Rb2Ag2HfSe4 [C222], on the lattice of Rb2Ag2HfS4 / evGW0@PBEsol / calculated min. direct gap 3.124 eV
CsMnO2 [Fd-3m] / DFT-r2SCAN / mass density 4.641 g/cm3 / nearest-neighbor distance averaged over all atoms 2.280 Å / cell parameter a 8.569 Å / Mn-site bond length averaged over the 4 nearest neighbours 1.855 Å
BiSnCu2 [P3m1] / SevenNet-l3i5 (machine-learned potential) / E_f 0.05 eV atom⁻¹
GaIrNbLi [F-43m] / MVS / harmonic mean of the directional hole effective masses 0.251 m0
Zn2TlKAs2 [P-3m1] / DFT-PBEsol / calculated min. direct gap 0.490 eV
MoSrF6 [Fm-3m] / MS-B86bl / calculated band gap 0.00 eV
Cu2AgS2O10 [C2/m], at 2.5 GPa / N12 (remark: doubtful: a label or description may not fit the structure that was computed) / volume per atom 11.5 Å^3/atom
GeAs4STe6 [P-3m1] / DFT (LDA) / harmonic mean of the directional hole effective masses 0.272 m0